Computed values

CoGe₄NiPd₂ (space group Pm) by PBEsol -> a 5.560 angstrom, cell parameter along the b axis 3.424 angstrom, unit-cell parameter c 6.057 angstrom, theoretical density 8.944 g/cm³, average nearest-neighbour interatomic distance 2.394 angstrom, cell angle beta (conventional cell) 90.12 degrees
O₅SiW (space group I4mm), under 5 GPa by PBEsol -> a 4.901 angstrom, unit-cell parameter c 8.378 angstrom, theoretical density 4.817 g/cm³, average nearest-neighbour interatomic distance 1.705 angstrom, minimum first-shell distance around Si 1.682 angstrom, maximum distance from Si to its first-shell neighbors 1.701 angstrom
BiBr₂F₂Na (space group P4mm), under biaxial strain of -1% in the (001) plane by PBE -> a 4.061 angstrom, unit-cell parameter c 7.308 angstrom, theoretical density 5.922 g/cm³, average nearest-neighbour interatomic distance 2.663 angstrom, minimum first-shell distance around Na 2.555 angstrom, maximum distance from Na to its first-shell neighbors 2.555 angstrom
TaNbCN (space group P3m1) by PBE -> a 3.004 angstrom, unit-cell parameter c 5.746 angstrom, theoretical density 11.09 g/cm³, average nearest-neighbour interatomic distance 2.245 angstrom